DFT results

ωB97M-V/SMD//B3LYP-D4 predicts that H$_2$O$_2$/F⁻ oxidation of the Si-Si bond in the silicon cluster model SiH$_2$(OH)-SiH$_3$, in water (3 extra explicit H2O, preassociated etchant at 1 mol/L, multistep oxidation) (remark: this method missed its lab check) has a gas-phase electronic term ΔE‡_gas of the Gibbs energy of activation at 25 °C of -43.1 kJ/mol, a solvation contribution to the Gibbs free energy of activation (implicit solvent, 25 °C) of 71.9 kJ/mol, a ΔZPVE term in ΔG‡ (25 °C) of -9.4 kJ/mol, a thermal contribution to the activation enthalpy (excluding zero-point energy) at 25 °C of 3.4 kJ/mol and a contribution of the entropy of activation to ΔG‡ at 25 °C (−TΔS‡) of 39.2 kJ/mol.
r2SCAN + T-matrix and Boltzmann transport predicts that Fe at an interstitial site in diamond-cubic germanium (space group Fd$\bar{3}$m) (1×10^20 uncharged defects per cm³, each with 2 unpaired electrons) (remark: this method missed its lab check; leaves out scattering by the defect's spin or reorientation; sensitive to a small gap between the defect's levels) has a loss of lattice thermal conductivity (LTC) at 300 K of 30 % and a defect-induced thermal resistivity at 300 K of 7.0 m K/kW.
RPBE on rescaled r2SCAN geometries gives the As–O complex, with As substituting for Si and O sitting off-center in the Ni vacancy, in nickel monosilicide (NiSi) (space group Pnma) (MnP-type lattice, 96-site simulation cell, pair at r = 4.28 Å, nominal site separation 3.93 Å, coordination shells share no host atoms, 3 Si around O) (remark: not checked against measurements; may include binding to the vacancy beside O) a pair binding energy (positive when binding is favorable) of 0.011 eV.
RPBE on r2SCAN geometries gives solute Ge atoms in titanium monosilicide (TiSi) (space group Pnma) (chemical-potential range limited by precipitation of the pure elements or by vacancies forming spontaneously, without other compounds as competing phases) (remark: the same calculation in r2SCAN missed its lab check) a Ti-rich equilibrium activation enthalpy of diffusion via V_Si, with its most stable site as the zero of energy of 3.75 eV and a Si-rich equilibrium activation enthalpy of diffusion via V_Si, with its most stable site as the zero of energy of 5.23 eV.
LAK ΔSCF on r2SCAN geometries predicts that an O atom (of a hydroxyl; neighbours In at 2.17 Å (which has 5 O), In at 2.26 Å (6 O), Zn at 2.26 Å (5 O); H at 0.971 Å; 0.97 Å from the defect) at interstitial H (charge +1; as a hydroxyl; nearest metals In at 2.6 Å, Zn at 2.7 Å, In at 2.8 Å, Zn at 2.9 Å and In at 3.0 Å) in amorphous mixed oxide of indium, gallium and zinc in the atomic proportions 1:2:1 (remark: a learned potential made the glass; without the cell's charged background, about 0.2 eV higher per unit of positive charge) has an O 1s XPS binding energy shift vs. the mean over O atoms in the defect-free film of 1.68 eV.
harmonic transition-state theory on optB88-vdW//rev-vdW-DF2 gives CH$_2$C(CH)O(a) → CHC(CH)O(a) + H(a) on RuAl(110)-Al/Ru (remark: the same calculation in rev-vdW-DF2 missed its lab check on barriers) a log10(k$_f$/s⁻¹) at 200 °C of 2.2, a log10(k$_f$/s⁻¹) at 300 °C of 4.1, a log10(k$_f$/s⁻¹) at 400 °C of 5.4 and a log10 of the reverse reaction rate per site in s⁻¹ at unit coverages and 300 °C of 6.3.
r2SCAN with semicore states gives a Zn atom (bonded to 5 O at 1.94 to 2.41 Å) in Ga-Zn-O in the amorphous phase (Ga:Zn at. ratio 1:5) (defect-free quenched configuration #7) (remark: such values missed their lab check; a learned potential made the glass) a zinc-67 quadrupolar coupling C_Q of 29.2 MHz.
r2SCAN+rVV10//rev-vdW-DF2 predicts that the reaction ZrCp2Cl2(g) + Si2H6(g) → ZrSi2(s) + 2 CpH(g) + H2(g) + 2 HCl(g) (remark: this method missed its lab check, putting depositions too far uphill) has an electronic energy of reaction of 3.36 eV, a Gibbs free energy change at 200 °C for gaseous reactants and products each at 1 bar of 1.48 eV, a Gibbs free energy change at 300 °C for gaseous reactants and products each at 1 bar of 1.10 eV and a Gibbs free energy change at 400 °C for gaseous reactants and products each at 1 bar of 0.73 eV.
harmonic transition-state theory on optB88-vdW//rev-vdW-DF2 gives CH$_3$CHCHC* → CH$_3$CCHC* + H* on the Al-terminated Ni$_2$Al$_3$(10$\bar{1}$1) surface (remark: the same calculation in rev-vdW-DF2 missed its lab check on barriers) a log10(k$_f$/s⁻¹) at 200 °C of 3.6, a log10(k$_f$/s⁻¹) at 300 °C of 5.2, a log10(k$_f$/s⁻¹) at 400 °C of 6.3 and a log10 of the reverse reaction rate per site in s⁻¹ at unit coverages and 300 °C of 3.4.
DD-r2SCAN gives Sn-site Tc in tetragonal rutile tin dioxide (spin-polarized, total moment 2 μB at charge state +1 and 3 μB at charge state 0) (remark: such values missed their lab check) a Franck–Condon energy E$_{FC}$ in final charge state +1, from the ground-state geometry of initial charge state 0 of 0.87 eV, a S (q = +1, from the q = 0 geometry) of 14, an effective phonon energy at charge +1, +1/0 configuration coordinate of 54 meV, a Franck–Condon energy E$_{FC}$ in final charge state 0, from the ground-state geometry of initial charge state +1 of 0.94 eV, a S (q = 0, from the q = +1 geometry) of 16 and an effective phonon energy at charge 0, +1/0 configuration coordinate of 55 meV.
harmonic transition-state theory on rev-vdW-DF2 predicts that the reaction SiClN(C(CH3)(NCH3))(CH3)* → Me-amd* + SiCl* on Sc/Si-terminated ScSi(010) (axes c < a < b) (Me-amd: N,N'-dimethylacetamidinate) (remark: this method missed its lab check on barriers; the barrier may be far too high, as the path may not begin at the reactant's lowest pose) has a log10(k$_f$/s⁻¹) at 200 °C of 6.6, a log10(k$_f$/s⁻¹) at 300 °C of 7.8 and a log10(k$_f$/s⁻¹) at 400 °C of 8.6.
LAK on r2SCAN geometries gives an O atom (bonded to 3 In and 1 Ga; 3.74 Å from the defect) at an O vacancy (charge +2; the missing O was bonded to 3 In; nearest metals In at 2.7 Å, In at 2.7 Å, Ga at 2.8 Å, In at 2.9 Å and In at 3.2 Å) in amorphous In-Ga oxide (In:Ga = 1:1) (remark: such values missed their lab check; a learned potential made the glass) an oxygen-17 quadrupolar coupling C_Q of 2.08 MHz.
B2GP-PLYP-D3(BJ)//ωB97X-D3(BJ) gives the gas-phase dissociative ionization e⁻ + Cr(CO)4(PMe3) → Cr(CO)4 + PMe3⁺ + 2 e⁻ (remark: not checked against measurements) a reaction threshold energy from thermochemistry at 0 K of 9.99 eV.
HSE06 ΔSCF predicts that an O atom (bonded to 1 Al at 1.75 Å and 2 Hf at 2.08 to 2.13 Å; 2.1 Å from the defect's centre; 0.6 Å into the amorphous Al2O3 from the interface) at an O vacancy (charge +2; 1.9 Å into the amorphous Al2O3 from the interface) in a stack of a-HfO$_2$/a-Al$_2$O$_3$ stack (remark: atoms' shifts narrowly missed their lab check; one small model of the interface; includes a wider rearrangement of the stack) has an O 1s chemical shift from the average binding energy in the bulk-like region of the amorphous Al$_2$O$_3$ in the absence of the defect of -0.01 eV.
LDA predicts that the polar Pca2₁ phase of Hf$_{0.5}$Zr$_{0.5}$O$_2$ with 6.25 cat.% Ba and 12.5 cat.% Nb (fully relaxed, one Hf$_{13}$Zr$_{13}$Nb$_4$Ba$_2$O$_{64}$ special quasirandom structure (SQS), single-domain, x_1 along the long axis and x_3 along P, with P referenced to fluorite) (remark: not checked against measurements) has a C$_{44}$ of 84 GPa, a C$_{55}$ of 85 GPa and a C$_{66}$ of 112 GPa.
HSE06 + one-dimensional multiphonon theory gives a substitutional S impurity neighboring a substitutional Ge impurity in diamond cubic silicon (space group Fd$\bar{3}$m) (spin-polarized, total moment 0 μB at charge state +2 and 1 μB at charge state +1) (remark: other routes probably dominate; such values missed their lab check badly, and real capture can be far faster) a direct nonradiative multiphonon hole capture cross section at T = 300 K, initial charge state +1 of 2e-20 cm², a direct nonradiative multiphonon hole capture cross section at T = 150 K, initial charge state +1 of 1.3e-22 cm², a direct nonradiative multiphonon hole capture cross section at T = 450 K, initial charge state +1 of 3.3e-19 cm², a direct multiphonon rate coefficient for hole capture at T = 300 K into the defect with initial charge q = +1 of 3.1e-13 cm³/s and an E$_a$(σ$_p$) near 300 K, q = +1 before capture of 0.19 eV.
rev-vdW-DF2 predicts that gaseous C7H16BN (SMILES [BH3-][N+]12CCC(CC1)CC2) (from the crystal with space group P213, Z = 4 per primitive cell) has a magnitude of the molecular dipole of 5.80 D, a lowest harmonic vibrational wavenumber of 107 cm^-1 and an average boron–nitrogen bond length of 1.625 Å.
rev-vdW-DF2 predicts that atomic I adsorbed on Si-terminated C54-TiSi2(111) precovered with 5.9 I per nm² (slab cell with a surface area of 1.36 nm²) (remark: the surface itself rearranges; the layer has a lower arrangement that the search missed) has a nearest-neighbour I_ads–Si_surf distance of 2.78 Å and a nearest-neighbour I_ads–Ti_surf distance of 2.87 Å.
ωB97M-V//r2SCAN+rVV10 predicts that atomic N adsorbed on β-Si3N4(0001) with 6.0 Cl and 6.0 NH per nm² (coverage 0.67 per nm², reacted: NCl (with Cl from the surface, on Si)) (remark: not checked against measurements; other products may be lower) has an E$_{ads}$ for reactive adsorption from the gas phase (negative if exothermic) of -1.51 eV.
r2SCAN predicts that a vacant O site neighboring Hf-site Ca in monoclinic hafnia (space group P2$_1$/c) (oxygen site having 3 hafnium neighbours, mean distance 2.08 Å, excess of spin-up over spin-down worth 1 μB at charge -1 and 0 μB at charge -2, charge -2 relaxed to a metastable form) (remark: such energies were too low in their lab check) has a vertical photoionization energy for electron emission from charge state -2 of 1.24 eV.
r2SCAN+rVV10 gives the reaction O-Sn(OMe)3* + NH3 → O-Sn(NH2)(OMe)2* + MeOH (co-reactant's ligand exchange; following O-H* + Sn(OMe)4 → O-Sn(OMe)3* + MeOH; the grafted Sn is bonded to one O and one OH of the surface) on OH-terminated α-cristobalite SiO$_2$(101) with 4.9 OH nm⁻² as single silanols (A$_{cell}$ = 1.63 nm²) an imaginary wavenumber of the transition state (lower limit) of 461 cm^-1.
r2SCAN+rVV10 gives ferroelectric t-PbZr$_{0.5}$Ti$_{0.5}$O$_3$(001) (P4mm) between (001)-oriented palladium plates with no voltage across them (17 cation planes, PbO-ended, ordered alloy, face-centred cubic Pd adopting the film's in-plane lattice, monodomain) (remark: this method missed its lab check; an interface reacted; includes any change in the interface's bonding) a change in electron Schottky barrier height on polarization reversal (P away from minus toward the electrode) of -0.24 eV and an effective screening length λ$_{eff}$ of -0.012 Å.
r2SCAN+rVV10//rev-vdW-DF2 predicts that the reaction 3/2 [Cu(iPr-amd)]2(g) + 4 Al(CH3)3(g) → Cu3Al(s) + 3 Al(iPr-amd)(CH3)2(g) + 3 C2H4(g) + 3 H2(g) (iPr-amd: N,N'-diisopropylacetamidinate) (remark: this method missed its lab check, putting depositions too far uphill) has an electronic energy of reaction of -4.02 eV, a Gibbs free energy change at 200 °C for gaseous reactants and products each at 1 bar of -6.03 eV, a Gibbs free energy change at 300 °C for gaseous reactants and products each at 1 bar of -6.37 eV and a Gibbs free energy change at 400 °C for gaseous reactants and products each at 1 bar of -6.70 eV.
r2SCAN+rVV10 predicts that hydroxylated α-Al2O3(1-102), with 4.1 terminal OH and 4.1 bridging OH per nm², after replacing 8.2 OH per nm² by F (1.22 nm² slab cell) (remark: a rebuilt layer, which a real surface needn't reach; the starting surface has a lower form) has a vacuum-referenced VBM of the slab's upper half of -7.68 eV and a LUMO level of the upper half of the slab relative to vacuum of -2.69 eV.